Calculated properties

monoclinic GdRhGa in C2/m; PBEsol; electronic density of states near the Fermi level (within about 0.2 eV): 0.538 states/eV per atom; spin polarization near the Fermi level: -5.45 %; maximum atom-resolved spin moment: 6.789 Bohr magnetons; ΔE (vs. P-62m phase): 82.40 meV/atom
orthorhombic Ti4CoCu3 in Pmm2, lattice parameters set to Sc4CoCu3 values; BLYP; electronic density of states near the Fermi level (within about 0.2 eV): 1.392 states/eV per atom
cubic NaAc2FeS6 in Fm-3m; r2SCAN+rVV10; electronic density of states near the Fermi level (within about 0.2 eV): 0.328 states/eV per atom; spin polarization near the Fermi level: -60.28 %; maximum atom-resolved spin moment: 2.586 Bohr magnetons
kagome iron germanide, +1.6% uniaxial strain parallel to [11-20]; r²SCAN; electronic density of states near the Fermi level (within about 0.2 eV): 0.521 states/eV per atom; spin polarization near the Fermi level: 1.05 %; maximum atom-resolved spin moment: 2.400 Bohr magnetons [measured: unstrained FeGe (hexagonal, P6/mmm): ordered moment 1.7 μB (for Fe, neutron diffraction)]
YNiCuZn in R3m, +2% uniaxial strain along [11-20]; PBEsol; electronic density of states near the Fermi level (within about 0.2 eV): 0.560 states/eV per atom; average electron speed at the Fermi level: 5.130 10⁵ m/s; strain energy per atom: 2.433 meV/atom; uniaxial stress (tension positive): 2.413 GPa
tetragonal Mn3Ir in I4/mmm, +1.2% biaxial strain parallel to (001); PBEsol; electronic density of states near the Fermi level (within about 0.2 eV): 1.387 states/eV per atom; spin polarization near the Fermi level: 7.44 %; maximum atom-resolved spin moment: 0.587 Bohr magnetons; strain energy per atom: 4.400 meV/atom; mean in-plane stress (negative in compression): 5.461 GPa [measured: unstrained Mn3Ir (phase not stated): ordered moment 2.6 μB (for Mn)]
rhombohedral Sc4RhAu2Ga in R-3m, external pressure of 6 GPa; MS2; electronic density of states near the Fermi level (within about 0.2 eV): 0.593 states/eV per atom
monoclinic Ca3Ag4In2 in C2/m, +2.4% uniaxial strain parallel to [100]; r²SCAN; electronic density of states near the Fermi level (within about 0.2 eV): 0.545 states/eV per atom; strain energy per atom: 1.720 meV/atom; uniaxial stress (tension positive): 0.790 GPa